Calculations on GaSeTeTl (P4mm) with SCAN yield a density of states within about 0.2 eV of the Fermi level of 0.357 states/eV per atom and a mean Fermi velocity of 7.134 10⁵ m/s.
Calculations on NaCl-type ErS (+2.4% [001] uniaxial strain) with r2SCAN (remark: not the ground state; doubtful: the cells may be in different spin or electronic states, so their differences needn't come from the stated change) yield a density of states within about 0.2 eV of the Fermi level of 1.721 states/eV per atom, a mean Fermi velocity of 1.431 10⁵ m/s, a spin polarisation near the Fermi level of -85.48 %, a largest spin moment on one atom of 2.413 μB, an energy relative to the unstrained cell of -165.4 meV/atom and a uniaxial stress, positive in tension of 2.980 GPa.
Calculations on PtNiSi2 (Pmc21) (+3.6% uniaxial strain along [010]) with vdW-DF-cx yield a density of states within about 0.2 eV of the Fermi level of 0.296 states/eV per atom.
With r²SCAN+rVV10, we obtain for Sb2Se (P4/nmm) a density of states within about 0.2 eV of the Fermi level of 0.378 states/eV per atom.
Calculations on CoFeNiPt (Pmm2) (-0.8% [010] uniaxial strain) with PBE yield a density of states within about 0.2 eV of the Fermi level of 0.994 states/eV per atom, a mean Fermi velocity of 2.837 10⁵ m/s, a spin polarisation near the Fermi level of -60.38 % and a largest spin moment on one atom of 2.752 μB.
With PBEsol, we obtain for MoNbS4 (P-6m2) (uniaxial strain ∥ [1-100]: +1%, transverse dimensions constant) a density of states within about 0.2 eV of the Fermi level of 0.431 states/eV per atom.
With PBEsol, we obtain for Hf2N5TiZr2 (R-3m) (+1% (0001) biaxial strain, out-of-plane dimension fixed) a density of states within about 0.2 eV of the Fermi level of 0.377 states/eV per atom, an energy relative to the unstrained cell of 4.221 meV/atom and a mean in-plane stress, positive in tension of 6.135 GPa.
Calculations on L21 Fe2GeMn with r2SCAN yield a density of states within about 0.2 eV of the Fermi level of 0.858 states/eV per atom, a mean Fermi velocity of 2.697 10⁵ m/s, a spin polarisation near the Fermi level of -18.96 % and a largest spin moment on one atom of 2.188 μB.
Calculations on Hf3Pt (P63/mmc) (under 10 GPa) with LDA (VWN) yield a density of states within about 0.2 eV of the Fermi level of 0.951 states/eV per atom.
With revPBE, we obtain for Cs2F6MnTl (Fm-3m) a density of states within about 0.2 eV of the Fermi level of 0.349 states/eV per atom, a spin polarisation near the Fermi level of 100 % and a largest spin moment on one atom of 3.342 μB.
Calculations on KLaSe6Sn2 (P4/mmm) with PBE yield a density of states within about 0.2 eV of the Fermi level of 0.292 states/eV per atom.
Calculations on Co4HfZrSi4 (C2/m) with WC yield a density of states within about 0.2 eV of the Fermi level of 0.532 states/eV per atom.
With LDA, we obtain for NiPt2Si4Ti (Pm) (+2% [010] uniaxial strain) a density of states within about 0.2 eV of the Fermi level of 0.576 states/eV per atom.
With PBEsol, we obtain for VZrTiN3 (P3m1) (+4.5% shear strain between [11-20] and [0001]) a density of states within about 0.2 eV of the Fermi level of 0.504 states/eV per atom, an energy relative to the unstrained cell of 13.19 meV/atom and a shear stress of 9.602 GPa.
Calculations on FeMnV2 (P4/mmm) with r2SCAN (remark: doubtful) yield a density of states within about 0.2 eV of the Fermi level of 0.729 states/eV per atom, a mean Fermi velocity of 3.056 10⁵ m/s, a spin polarisation near the Fermi level of 42.09 % and a largest spin moment on one atom of 1.728 μB.
Calculations on α-Ti with PBEsol+SOC yield a density of states within about 0.2 eV of the Fermi level of 1.060 states/eV per atom.